| compound | symmetry | case | theory | remark | result |
|---|---|---|---|---|---|
| MgGaInO₄ | R3m, rhombohedral | neutral In-on-Ga antisite (In_Ga), 28-atom cell | HSE06@PBE | - | calculated largest Eg near the Fermi energy 3.281 eV; calculated ε(lowest unoccupied) − ε(highest occupied) 3.281 eV |
| Cd₃Mg₃S₃Te₂Se | P31m, trigonal | (10-10) face, 19.5 Å film | PBE | - | electron affinity (EA) 4.37 eV |
| NbTaYLaO₈ | C2, monoclinic | - | LDA | - | cell volume per atom 12.4 Å^3/atom |
| NbSnS2Se2 | P2/m | N substituting for S, 1 in 8 | MACE-MPA-0 (machine-learned potential) | doubtful: it includes the strain energy of another functional's geometry | substitution energy E_sub 1.07 eV |
| ordered Sn₀.₂Si₀.₃Ge₀.₅ | Cm, monoclinic | In substitutional on Sn (In_Sn) (site 2 of 2), 1 in 6 | LDA | doubtful: it includes the strain energy of another functional's geometry | substitution energy E_sub 0.26 eV |
| Tl₃SiF₇ | P4/mbm, tetragonal | - | PBEsol | - | me* 0.46 m_0 |
| zinc-blende iron mononitride | F-43m, cubic | (1 1 0) face, 10.5 Å film | r²SCAN | doubtful: it includes the strain energy of another functional's geometry | specific surface energy 1.86 J/m² |
| ordered NiSe₀.₅S₀.₅ | P-6m2, hexagonal | (11-20) face, 7.1 Å film | LDA | - | density of electronic states g(E) within roughly 0.2 eV on either side of the Fermi level 1.047 states/eV per atom |
| ordered SnS₁.₅Te₀.₅ | P3m1, trigonal | Se substitutional on Te (Se_Te), 1 in 4 | PBE+D3(BJ) | - | density of electronic states g(E) within roughly 0.4 eV on either side of the Fermi level 0.209 states/eV per atom |
| AlGaLi₂O₄ | C2/m, monoclinic | neutral Al vacancy defect (Vac_Al), 32-atom cell | HSE06 | - | calculated largest Eg near the Fermi energy 5.064 eV; calculated ε(lowest unoccupied) − ε(highest occupied) 0.000 eV; net spin magnetic moment per cell 3 Bohr magnetons; highest spin moment of any atom 0.452 Bohr magnetons |
| Zn₃Cd₃S₄Se₂ | P3m1, trigonal | Bi substitutional on Cd (Bi_Cd) (site 2 of 3), 1 in 9 | LDA | doubtful: it includes the strain energy of another functional's geometry | substitution energy E_sub 2.22 eV |
| ordered Mg₀.₅Cd₀.₅Cl₂ | P2/c, monoclinic | - | MACE-MPA-0+D3(BJ) (machine-learned potential) | - | ΔHf -1.69 eV/atom |